Computed values

- NiPdBa₂Sb₂ in #187, ε_biax = +2.4% in the (0001) plane, all other strains zero: DFT-PBEsol average DOS within approximately ±0.2 eV of the Fermi level 0.940 states/eV per atom, spin polarization near E_F -19.23 %, maximum site-projected spin moment 0.287 μ_B, energy difference ΔE with respect to the unstrained lattice 15.91 meV per atom, half-trace of the in-plane stress tensor (compression negative) 3.542 GPa
- Al₆AgCo in #187: DFT-r2SCAN average DOS within approximately ±0.2 eV of the Fermi level 0.463 states/eV per atom
- TaPdHg2 in P4/mmm, on the lattice of ZrPdHg2: AM05 average DOS within approximately ±0.2 eV of the Fermi level 1.058 states/eV per atom
- La4TiPS2 in P2/m: DFT-r2SCAN average DOS within approximately ±0.2 eV of the Fermi level 0.644 states/eV per atom, spin polarization near E_F 7.64 %
- AlBa₂P₂ in #36, with the lattice vectors of Ba₂InP₂: rMS-RPBEl (remark: doubtful) average DOS within approximately ±0.2 eV of the Fermi level 0.308 states/eV per atom
- RhCu3Al6 in P3m1: AM05 average DOS within approximately ±0.2 eV of the Fermi level 0.184 states/eV per atom
- Pt₃GdGe in #99: HISS average DOS within approximately ±0.2 eV of the Fermi level 0.320 states/eV per atom, spin polarization near E_F 1.31 %, Hill-averaged shear modulus G_H 61.41 GPa, E_Hill 160.5 GPa, elastic stiffness coefficient c11 220.1 GPa, elastic stiffness coefficient c12 101.3 GPa
- RbLiIrCl6 in P312: MVS average DOS within approximately ±0.2 eV of the Fermi level 0.660 states/eV per atom, spin polarization near E_F -98.22 %, maximum site-projected spin moment 0.565 μ_B
- NiCo3Ge3Si in R3, -2.4% biaxial strain in the (10-10) plane, other dimensions held: HSE12s average DOS within approximately ±0.2 eV of the Fermi level 0.255 states/eV per atom, energy difference ΔE with respect to the unstrained lattice 19.17 meV per atom, half-trace of the in-plane stress tensor (compression negative) -12.07 GPa
- TaFeBa₂O₆ in #123, with the lattice vectors of Sr₂FeTaO₆: DFT-PBEsol average DOS within approximately ±0.2 eV of the Fermi level 0.260 states/eV per atom, spin polarization near E_F -39.18 %, maximum site-projected spin moment 3.068 μ_B
- Al₄CuRu₂ in #166: DFT (LDA) average DOS within approximately ±0.2 eV of the Fermi level 0.280 states/eV per atom
- Zn₃Au₂Ni₃ in #115, +1.5% strain along [001], no Poisson relaxation: DFT-r2SCAN average DOS within approximately ±0.2 eV of the Fermi level 0.394 states/eV per atom, energy difference ΔE with respect to the unstrained lattice 1.790 meV per atom, uniaxial tensile stress (negative in compression) 2.975 GPa
- Tl₄Se₅Te in #87, P = 2 GPa: DFT-HSE06 average DOS within approximately ±0.2 eV of the Fermi level 0.404 states/eV per atom
- Ag4Pt4Bi in I4/mmm: HSE12s average DOS within approximately ±0.2 eV of the Fermi level 0.335 states/eV per atom
- VO2 in C2/m: DFT-r2SCAN average DOS within approximately ±0.2 eV of the Fermi level 0.342 states/eV per atom, spin polarization near E_F 100 %, Hill-averaged shear modulus G_H 70.19 GPa, E_Hill 183.2 GPa, maximum site-projected spin moment 1.238 μ_B, Poisson's ratio (Voigt–Reuss–Hill average) 0.305
- Sn₃AgNi₄Ca₂ in #115: DFT-r2SCAN average DOS within approximately ±0.2 eV of the Fermi level 0.606 states/eV per atom
- Al₂PtNi₅ in #139: DFT-HSE06 average DOS within approximately ±0.2 eV of the Fermi level 0.176 states/eV per atom, spin polarization near E_F -0.34 %, maximum site-projected spin moment 0.646 μ_B
- CuZr₃P in #63: vdW-DF-C09 average DOS within approximately ±0.2 eV of the Fermi level 0.903 states/eV per atom
- MoTaS₂Se₂ in #160: rev-vdW-DF2 average DOS within approximately ±0.2 eV of the Fermi level 0.446 states/eV per atom
- Hf2Ni3CuAl2 in P3m1: DFT-HSE06 average DOS within approximately ±0.2 eV of the Fermi level 0.242 states/eV per atom
- InAl2C in P63/mmc: rMS-RPBEl average DOS within approximately ±0.2 eV of the Fermi level 0.130 states/eV per atom
- Ni₃Fe in #139: DFT (LDA) average DOS within approximately ±0.2 eV of the Fermi level 1.003 states/eV per atom, Fermi velocity averaged over the Fermi surface 2.375 10⁵ m/s, spin polarization near E_F -62.64 %, maximum site-projected spin moment 2.649 μ_B, MCA energy (positive for easy-axis anisotropy) -0.053 meV per atom, uniaxial magnetocrystalline anisotropy constant K_u (positive for easy axis) -0.831 MJ/m³ [experiment: Ni3Fe (Cu3Au type (L1_2), Pm-3m): ordered moment = 2.97 μB (for Fe, 298 K, neutron diffraction and magnetization); Ni3Fe (Pm-3m): magnetic anisotropy constant = -0.0025 MJ/m³ (K1, atomically ordered)]
- Pt₃Ta in #221, ε_biax = -1% in the (110) plane: WC average DOS within approximately ±0.2 eV of the Fermi level 1.242 states/eV per atom, Fermi velocity averaged over the Fermi surface 2.572 10⁵ m/s, energy difference ΔE with respect to the unstrained lattice 3.216 meV per atom, half-trace of the in-plane stress tensor (compression negative) -3.252 GPa
- Sn₂Pt₅ in #123: SG4 average DOS within approximately ±0.2 eV of the Fermi level 0.199 states/eV per atom
- CdHfNbC in P2/m: DFT-r2SCAN average DOS within approximately ±0.2 eV of the Fermi level 0.502 states/eV per atom, Hill-averaged shear modulus G_H 73.44 GPa, E_Hill 186.3 GPa, Poisson's ratio (Voigt–Reuss–Hill average) 0.268, aggregate compressional wave velocity V_P 4.833 km s⁻¹, transverse wave speed c_T in a polycrystalline solid 2.720 km s⁻¹
- Sn₂Au₂Co in #156: HSEsol average DOS within approximately ±0.2 eV of the Fermi level 0.333 states/eV per atom
- LaCa₃Se₄ in #65, with the lattice vectors of Sr₃LaSe₄: MS-B86bl average DOS within approximately ±0.2 eV of the Fermi level 0.337 states/eV per atom
- tetragonal Pt₂Si, ε_biax = +3.6% in the (100) plane, all other strains zero: DFT-PBEsol average DOS within approximately ±0.2 eV of the Fermi level 0.259 states/eV per atom, Fermi velocity averaged over the Fermi surface 10.48 10⁵ m/s, energy difference ΔE with respect to the unstrained lattice 52.05 meV per atom, half-trace of the in-plane stress tensor (compression negative) 13.94 GPa
- AgPt₅ in #123: MS-B86bl average DOS within approximately ±0.2 eV of the Fermi level 1.354 states/eV per atom
- Sc3TiPd4 in I4/mmm, +1% biaxial strain in the (001) plane: DFT-r2SCAN average DOS within approximately ±0.2 eV of the Fermi level 0.848 states/eV per atom, energy difference ΔE with respect to the unstrained lattice 1.375 meV per atom, half-trace of the in-plane stress tensor (compression negative) 1.529 GPa
- Zr₃MgAs in #221: AM05 average DOS within approximately ±0.2 eV of the Fermi level 0.735 states/eV per atom
- CrTi₄C₂N₃ in #160: DFT-PBEsol average DOS within approximately ±0.2 eV of the Fermi level 0.275 states/eV per atom, spin polarization near E_F -9.67 %, maximum site-projected spin moment 2.164 μ_B